First-principles data

At the DD-PBE0 on HSE06 geometries level, B on Si's site next to Mg on Si's site in 4H-SiC (P63mc) (4H polytype, charge -2, spin 1/2, on the quasi-cubic site of Si and the quasi-cubic site of Si, about C1 symmetry, nucleus: C with 1 B at 1.78 Å and 3 Si at 1.88 to 1.90 Å, 2.63 Å from the atom with the most spin) shows a carbon-13 contact hyperfine coupling of 50.7 MHz, a dipolar ¹³C hyperfine coupling constant T (A∥ = a_iso + 2T) of 8.48 MHz and a site spin magnetisation (Voronoi-cell integration) of 0.084 electrons.
According to r2SCAN on HSE06 geometries, Cd on C's site in C (Fd-3m) (charge -1, spin 1/2, about C3v symmetry, nucleus: C with 3 C at 1.48 to 1.50 Å and 1 Cd at 1.90 Å, 3.09 Å from the atom with the most spin, mean of 3 alike) (remark: in a test radical the isotropic part was over 25% off the all-electron value) has a carbon-13 contact hyperfine coupling of 5.64 MHz and a dipolar ¹³C hyperfine coupling constant T (A∥ = a_iso + 2T) of 6.95 MHz.